Simulation summary

interstitial C at the (113) twin boundary in C54 TiSi2, one solute atom per 0.72 nm², with a the shortest axis and c the longest by DFT (r2SCAN) (remark: not checked against measurements) -> segregation energy at the most stable site, relative to an interstitial site in bulk TiSi2 (negative = favourable) -1.82 eV
interstitial N at the coincidence interface of C54 TiSi2(001) with two sheets of graphene, one solute atom per 0.59 nm², matched at 1:4 surface cells, rotated by 0.1°, graphene strained by -2.8% and -3.4%, with a the shortest axis and c the longest by r²SCAN+rVV10 (remark: not checked against measurements; an idealized interface, with no sites tried inside the graphene) -> segregation energy at the most stable site, relative to an interstitial site in bulk TiSi2 (negative = favourable) -1.93 eV
C54 TiSi2(001)/Ti-terminated TiN(111) coincidence interface containing interstitial N, solute coverage of one atom per 1.38 nm², surface unit cells matched 7:19, relative rotation 4.2°, -3.1% and -3.6% strain on TiN, a < b < c setting by DFT-PBEsol (remark: not checked against measurements; an idealized interface, with no sites tried inside the TiN; the host has moments that may be an artifact; the interface was relaxed in a higher electronic state) -> segregation energy at the most stable site, relative to an interstitial site in bulk TiSi2 (negative = favourable) -2.41 eV
interstitial F at the coincidence interface of C54 TiSi2(001) with Si-terminated 3C-SiC(111), most stable interstitial site, one solute atom per 0.59 nm², matched at 3:7 surface cells, rotated by 10.7°, SiC strained by 1.6% and 1%, with a the shortest axis and c the longest by DFT (r2SCAN) (remark: not checked against measurements; an idealized interface, with no sites tried inside the SiC) -> energy of the segregated solute minus that of the solute at an interstitial site in bulk TiSi2 -2.19 eV
interstitial F at the coincidence interface of C54 TiSi2(001) with Ta-terminated WC-type TaN(0001), one solute atom per 1.38 nm², matched at 7:19 surface cells, rotated by 4.2°, TaN strained by -1.2% and -1.8%, with a the shortest axis and c the longest by DFT-PBEsol (remark: not checked against measurements; an idealized interface, with no sites tried inside the TaN) -> segregation energy at the most stable site, relative to an interstitial site in bulk TiSi2 (negative = favourable) -2.31 eV
interstitial C at the metastable form of the coincidence interface of C54 TiSi2(001) with N-terminated wurtzite AlN(000-1), one solute atom per 0.79 nm², matched at 4:9 surface cells, rotated by 0.1°, AlN strained by 2.5% and 1.9%, with a the shortest axis and c the longest by DFT-PBEsol (remark: not checked against measurements; an idealized interface, with no sites tried inside the AlN; the clean interface may be only metastable) -> segregation energy at the most stable site, relative to an interstitial site in bulk TiSi2 (negative = favourable) -1.94 eV
interstitial C at the coincidence interface of C54 TiSi2(001) with Ru(0001), solute areal density 1/(0.79 nm²), lattice-matched with 1:3 surface cells at a relative rotation of 29.9°, Ru lattice strained 2% and 1.4%, lattice parameters ordered a < b < c by DFT-PBEsol (remark: not checked against measurements; an idealized interface, with no sites tried inside the Ru) -> segregation energy at the most stable site, relative to an interstitial site in bulk TiSi2 (negative = favourable) -0.67 eV
interstitial O at the coherent interface of C54 TiSi2(001) with O-terminated α-quartz SiO2(0001), solute coverage of one atom per 0.59 nm², surface unit cells matched 1:1, relative rotation 0.1°, -2.9% and -3.4% strain on SiO2, a < b < c setting by RPBE (remark: not checked against measurements; an idealized interface, with no sites tried inside the SiO2) -> segregation energy at the most stable site, relative to an interstitial site in bulk TiSi2 (negative = favourable) -2.72 eV